{"compound": "substitutional C on the Si site with added H near the HfO2/Si(001) interface", "system": "at a depth of 3.2 Å in Si, measured from interface 1 between its upper (001) face and HfO2", "method": "TASK", "remark": "one site in one model; shallow levels aren't counted; the passivant doesn't stay bonded at the defect; its depth differs with its charge", "most stable defect charge state with the Fermi energy at the top of the silicon valence band [e]": 1, "stable defect charge at the n-type limit of the Si gap (E_F = E_CBM) [e]": -1}
{"compound": "MoS2 (2H polytype, P63/mmc) containing 5.8×10²⁰ Re atoms per cm³ on 3.12% of its Mo lattice sites", "system": "layered bulk, periodic dopants (q = 0), undoped r2SCAN+rVV10 cell, w/o SOC", "method": "r2SCAN on r2SCAN+rVV10 geometries", "remark": "the same calculation in HSE06 missed its lab check", "computed Δ(E_C − E_V) on doping for the host-like band edges [eV]": -0.005}
{"compound": "Co", "space_group": "P6_3/mmc, No. 194", "system": "freestanding 0.79-nm-thick (0001)-oriented thin film, 4 layers of atoms, upper face decorated with ordered fluorine adatoms at an areal density of 9.6 nm⁻²", "method": "PBEsol", "remark": "a lower magnetic state may have been missed", "max. site magnetic moment [μ_B]": 1.90, "lowest site magnetic moment (largest moment taken as positive) [μ_B]": 0.14, "net magnetic moment per 9-atom cell (sum of atomic moments) [μ_B]": 13.67}
{"compound": "amorphous Ga2O3", "system": "O atom (bonded to 3 Ga at 1.86 to 1.93 Å) (the highest in coupling of 3 such), quenched structure 5, no defects", "method": "LAK on r2SCAN geometries", "remark": "such values missed their lab check; a learned potential made the glass", "¹⁷O quadrupolar coupling constant C_Q [MHz]": 6.27}
{"compound": "4H-CSi", "system": "Si-site Al adjacent to a native C interstitial, 4H polytype, charge +3, Cs symmetry, local vibrational mode: the 3rd highest of 7 found about its light atoms", "method": "PBEsol at r2SCAN's lattice", "remark": "further local modes may be missing; may lie within the host's longitudinal optical band", "mode frequency (harmonic) [cm^-1]": 966}
{"compound": "MoTe2 (2H polytype, P63/mmc) containing 2.6×10²⁰ P atoms per cm³ on 1% of its Te lattice sites", "system": "layered bulk, periodic dopants (q = 0), undoped r2SCAN+rVV10 cell, w/o SOC", "method": "r2SCAN on r2SCAN+rVV10 geometries", "remark": "not checked against measurements", "ΔE_C on doping (host-core aligned) [eV]": 0.016, "unfolded spectral weight of the conduction band minimum [%]": 98, "percentage contribution of phosphorus to the conduction band minimum (CBM) [%]": 0.1, "conduction-band-edge spin splitting ΔE_c (minority − majority) [eV]": 0.009}
{"compound": "α-cristobalite SiO2(101) surface with 4.9 single silanols/nm²", "system": "etch step (*NH)SiF3 + H2O(g) → *NH2 + SiF3(OH)(g) (H2O breaking the last Si-N back bond), 1.63 nm² surface cell", "method": "HSE06-D3(BJ)//r2SCAN+rVV10 with a ωB97M-V cluster correction", "remark": "r2SCAN+rVV10 missed its lab check on barriers; the reference surface relaxed to a lower form", "transition state energy E_TS referenced to the free reactants [eV]": 0.80}
{"compound": "BCl3 adsorbed at the bare (10-10) face of β-Si3N4", "system": "coverage 0.76 per nm², reacted: split into BCl2 (on N) and Cl (on Si), 1 B-Cl bond opened", "method": "RPBE-D3//r2SCAN+rVV10", "remark": "not checked against measurements; other products may be lower", "E_ads for reactive adsorption from the gas phase (negative if exothermic) [eV]": -4.13}